crystal & case & theory & remark & ΔEel for the reaction [eV] & Gibbs free energy change at 200 °C for gaseous reactants and products each at 1 bar [eV] & Gibbs free energy change at 300 °C for gaseous reactants and products each at 1 bar [eV] & Gibbs free energy change at 400 °C for gaseous reactants and products each at 1 bar [eV] \\
\hline
NiSi₂(s) formation via Ni(CO)₄(g) + 2 Si₂H₆(g) → NiSi₂(s) + 4 CO(g) + 2 H₂(g) + 2 SiH₄(g) & - & RPBE//rev-vdW-DF2 & this method missed its lab check, putting depositions too far uphill & 1.46 & -1.65 & -2.23 & -2.81 \\
the reaction Ru(hfac)2(CO)2(g) + 11 Zn(C2H5)2(g) → Ru(s) + 11 Zn(g) + 25 C2H4(g) + 6 CO(g) + 12 HF(g) & hfac: hexafluoroacetylacetonate & rev-vdW-DF2 & this method missed its lab check, putting depositions too far uphill & 23.21 & -6.79 & -12.57 & -18.30 \\
reaction MoO2(acac)2(g) + 7 CH3OH(g) → Mo(s) + 13/2 CO2(g) + 21/2 CH4(g) & acac: acetylacetonate & optB88-vdW//rev-vdW-DF2 & this method missed its lab check, putting depositions too far uphill & -5.52 & -11.54 & -12.63 & -13.70 \\
reaction 5 MoH2Cp2(g) + Si3H8(g) → Mo5Si3(s) + 10 CpH(g) + 4 H2(g) & - & optB88-vdW//rev-vdW-DF2 & this method missed its lab check, putting depositions too far uphill & -2.36 & -7.78 & -8.95 & -10.09 \\
reaction TiI4(g) + 2 SiHCl3(g) + 2 H2(g) → TiSi(s) + SiCl4(g) + 2 HCl(g) + 4 HI(g) & - & rev-vdW-DF2 & this method missed its lab check, putting depositions too far uphill & 4.41 & 3.08 & 2.83 & 2.59 \\
reaction Ni(Me-amd)2(g) + 8 H2O(g) → Ni(s) + 4 CO2(g) + 4 HCN(g) + 15 H2(g) & Me-amd: N,N'-dimethylacetamidinate & rev-vdW-DF2 & this method missed its lab check, putting depositions too far uphill & 10.34 & -0.94 & -2.65 & -4.39 \\
reaction 2 CoSi2(s) + CoH(PF3)4(g) → 2 CoP2(s) + CoSi(s) + 3 SiF4(g) + 1/2 H2(g) & - & r²SCAN+rVV10//rev-vdW-DF2 & this method missed its lab check, putting depositions too far uphill & -9.91 & -11.46 & -11.75 & -12.03 \\
reaction Pt(acac)2(g) + 6 NH3(g) → Pt(s) + 6 HCN(g) + 4 CO(g) + 13 H2(g) & acac: acetylacetonate & rev-vdW-DF2 & this method missed its lab check, putting depositions too far uphill & 18.02 & 4.27 & 2.08 & -0.13 \\